DFT results

## bare RuAl(110) surface, surface Al atom (bonded to 6 Ru and 3 Al, and to O of the adsorbate; 0.1 Å above the adsorbate-free surface's top heavy atom) beside intact adsorbed HCHO, coverage 1.00 per nm²
RPBE ΔSCF on r2SCAN+rVV10 geometries results
remark: its lab check passed, but had no case like this; its calibration, in a metal, may not carry over
EB(Al 2p3/2) (EF = 0, calibrated to one experimental line): 72.33 eV

## amorphous Al2O3 with 7.2 OH groups/nm², surface Al atom (bonded to 5 O, and to Cl of the adsorbate; 2.0 Å below the adsorbate-free surface's top heavy atom) beside intact adsorbed ZrCl4, coverage 0.90 per nm²
r2SCAN ΔSCF on r2SCAN+rVV10 geometries results
remark: its lab check passed, but had no case like this; one small patch, and a learned potential made the glass; the surface is metastable, as it has a lower form; its calibration, in a metal, may not carry over; a bond of the surface opens
BE(Al 2p3/2) relative to E_vac of the surface prior to adsorption (single-line experimental calibration): 79.78 eV

## bare TiN(100) surface, Al atom (bonded to 3 C, and to N of the surface) of intact adsorbed AlMe3, coverage 0.86 per nm²
PBEsol ΔSCF on r2SCAN+rVV10 geometries results
remark: its lab check passed, but had no case like this; its calibration, in a metal, may not carry over
EB(Al 2p3/2) (EF = 0, calibrated to one experimental line): 73.25 eV

## bare NiSi(010), in the setting Pnma, whose b is the shortest axis, Al atom (in CH3Al; bonded to C, and to Ni and 2 Si of the surface) of reacted AlHMe2 (split into CH4Al (on Ni and Si) and CH3 (on Si)), coverage 0.89 per nm²
PBEsol ΔSCF on r2SCAN+rVV10 geometries results
remark: its lab check passed, but had no case like this; the thin slab distorts; the surface is metastable, as it has a lower form; its calibration, in a metal, may not carry over; other products may be lower
EB(Al 2p3/2) (EF = 0, calibrated to one experimental line): 72.52 eV

## bare AlN(10-10) surface, surface Al atom (bonded to 3 N, and to Cl of the adsorbate; 0.1 Å above the adsorbate-free surface's top heavy atom) beside reacted MoO2Cl2 (split into ClMoO2 (on Al and N) and Cl (on Al)), coverage 1.08 per nm²
r2SCAN ΔSCF on r2SCAN+rVV10 geometries results
remark: its lab check passed, but had no case like this; its calibration, in a metal, may not carry over; other products may be lower
BE(Al 2p3/2) relative to E_vac of the surface prior to adsorption (single-line experimental calibration): 77.48 eV

## clean Ru(0001), Al atom (bonded to 3 Cl, and to 3 Ru of the surface) of intact adsorbed AlCl3, coverage 0.99 per nm²
r2SCAN ΔSCF on r2SCAN+rVV10 geometries results
remark: its lab check passed, but had no case like this; its calibration, in a metal, may not carry over; at best metastable, as a reacted form is lower
EB(Al 2p3/2) (EF = 0, calibrated to one experimental line): 73.56 eV

## bare NiAl(110) surface, surface Al atom (bonded to 6 Ni and 2 Al, and to Cl of the adsorbate; 0.2 Å above the adsorbate-free surface's top heavy atom; one of 4 alike) beside intact adsorbed WCl5, coverage 1.08 per nm²
r2SCAN ΔSCF on r2SCAN+rVV10 geometries results
remark: its lab check passed, but had no case like this; its calibration, in a metal, may not carry over; may include a change of magnetic state
EB(Al 2p3/2) (EF = 0, calibrated to one experimental line): 72.87 eV

## dimerized Si(100) (2×1) with a monolayer of Cl, one on each dimer atom, Al atom (in C2H6Al; bonded to 2 C, and to Cl of the surface) of reacted AlMe3 (split into C2H6AlCl (with Cl from the slab, with no bond to the surface) and CH3 (on Si)), coverage 0.85 per nm²
HSE06 ΔSCF on r2SCAN+rVV10 geometries results
remark: its lab check passed, but had no case like this; its calibration, in a metal, may not carry over; other products may be lower
BE(Al 2p3/2) relative to E_vac of the surface prior to adsorption (single-line experimental calibration): 79.33 eV

## clean W(110), Al atom (in C2H6Al; bonded to 2 C, and to 4 W of the surface) of reacted AlMe2Cl (split into C2H6Al (on W) and Cl (on W)), coverage 0.88 per nm²
RPBE ΔSCF on r2SCAN+rVV10 geometries results
remark: its lab check passed, but had no case like this; its calibration, in a metal, may not carry over; other products may be lower
EB(Al 2p3/2) (EF = 0, calibrated to one experimental line): 72.31 eV

## clean surface of InGaZnO4 in the amorphous phase, Al atom (bonded to 3 Cl, and to 2 O of the surface) of intact adsorbed AlCl3, coverage 0.86 per nm²
r2SCAN ΔSCF on r2SCAN+rVV10 geometries results
remark: its lab check passed, but had no case like this; one small patch, and a learned potential made the glass; its calibration, in a metal, may not carry over
BE(Al 2p3/2) relative to E_vac of the surface prior to adsorption (single-line experimental calibration): 80.74 eV

## amorphous SiO2 surface with Si-CH3 species at an areal density of 4.1 nm⁻², Al atom (bonded to 2 C and Cl, and to O of the surface) of intact adsorbed AlMe2Cl, coverage 0.69 per nm²
PBEsol ΔSCF on r2SCAN+rVV10 geometries results
remark: its lab check passed, but had no case like this; one small patch, and a learned potential made the glass; its calibration, in a metal, may not carry over
BE(Al 2p3/2) relative to E_vac of the surface prior to adsorption (single-line experimental calibration): 78.10 eV

## amorphous Si3N4 (NH2: 4.3 nm⁻², NH: 4.3 nm⁻²), Al atom (bonded to 3 Cl, and to N of the surface) of intact adsorbed AlCl3, coverage 0.86 per nm²
PBEsol ΔSCF on r2SCAN+rVV10 geometries results
remark: its lab check passed, but had no case like this; one small patch, and a learned potential made the glass; the surface is metastable, as it has a lower form; its calibration, in a metal, may not carry over
BE(Al 2p3/2) relative to E_vac of the surface prior to adsorption (single-line experimental calibration): 78.56 eV

## gaseous isopropoxodimethylaluminium dimer ([AlMe2(OiPr)]2), Al atom (bonded to 2 O and 2 C; one of 2 alike), isolated molecule
PBEsol ΔSCF on r2SCAN+rVV10 geometries results
remark: its lab check passed, but lacked some of these elements; its calibration, in a metal, may not carry over
vacuum-referenced Al 2p3/2 core-level binding energy calibrated against one experimental peak: 78.73 eV

## clean Al(111), surface Al atom (bonded to 7 Al, and to 2 O of the adsorbate; 0.1 Å above the adsorbate-free surface's top heavy atom; one of 2 alike) beside reacted O3 (split into 3 × O (on Al)), coverage 0.91 per nm²
r2SCAN ΔSCF on r2SCAN+rVV10 geometries results
remark: its lab check passed, but had no case like this; other products may be lower
EB(Al 2p3/2) (EF = 0, calibrated to one experimental line): 73.57 eV
Al 2p3/2 chemical shift referenced to the substrate's own Al 2p3/2 line: 0.92 eV
initial-state contribution to the Al 2p3/2 core-level shift relative to the substrate peak: 0.51 eV
Al 2p3/2 XPS shift due to final-state effects, measured from the substrate's own peak: 0.41 eV

## bare C54-phase TiSi2(001), Al atom (bonded to O and 2 C, and to Si and 2 Ti of the surface) of intact adsorbed AlMe2(OiPr), coverage 0.64 per nm²
PBEsol ΔSCF on r2SCAN+rVV10 geometries results
remark: its lab check passed, but had no case like this; the thin slab distorts; the surface is metastable, as it has a lower form; its calibration, in a metal, may not carry over; a bond of the surface opens
EB(Al 2p3/2) (EF = 0, calibrated to one experimental line): 73.62 eV

## hydroxylated MgO(111) surface with 13.1 bridging OH groups per nm², Al atom (bonded to 3 Cl, and to 3 O of the surface) of intact adsorbed AlCl3, coverage 1.09 per nm²
PBEsol ΔSCF on r2SCAN+rVV10 geometries results
remark: its lab check passed, but had no case like this; its calibration, in a metal, may not carry over
BE(Al 2p3/2) relative to E_vac of the surface prior to adsorption (single-line experimental calibration): 77.00 eV

## clean Mo(110), Al atom (bonded to 4 Mo of the surface) of the adsorbed product of the step AlMe* → Al* + Me* (earlier: AlMe3 monomer dissociates at its bond to Me, then the fragment gives Me to the face), coverage 0.89 per nm²
PBEsol ΔSCF on r2SCAN+rVV10 geometries results
remark: its lab check passed, but had no case like this; its calibration, in a metal, may not carry over; the product may have lower forms
EB(Al 2p3/2) (EF = 0, calibrated to one experimental line): 71.96 eV